DFT results

ordered Ba₂.₅Sr₀.₅LaZn₄ in I4/mmm; PET-MAD-S 1.6 (machine-learned potential) (remark: without LO-TO splitting); highest phonon wavenumber at q = 0 (without LO–TO splitting): 117 cm⁻¹